| crystal | symmetry | case | theory | result |
|---|---|---|---|---|
| tetragonal AgSr$_{8}$ | I4/mmm | (001) slab, film thickness 6.6 Å | HSE | near-Fermi-level density of states (DOS, window half-width ≈ 0.2 eV) 0.935 states/eV per atom |
| rhombohedral InSc$_{2}$Se | R-3m | - | GGA-PBEsol | near-Fermi-level density of states (DOS, window half-width ≈ 0.2 eV) 0.555 states/eV per atom; average v$_{F}$ 3.763 10⁵ m/s; arithmetic mean of the Voigt and Reuss shear moduli 38.80 GPa; Young's modulus E in the Hill approximation 99.44 GPa; C11 125.3 GPa; C12 35.65 GPa |
| monoclinic Cr$_{2}$ScTe$_{4}$ | C2/m | (110) slab, film thickness 11.3 Å | HSE | near-Fermi-level density of states (DOS, window half-width ≈ 0.2 eV) 0.145 states/eV per atom; spin polarisation in the vicinity of the Fermi level 100 %; maximum local spin moment 3.791 μ_B |
| tetragonal Sn$_{4}$AuCo | P4/mmm | (101) slab, film thickness 14.8 Å | r²SCAN | near-Fermi-level density of states (DOS, window half-width ≈ 0.2 eV) 0.514 states/eV per atom |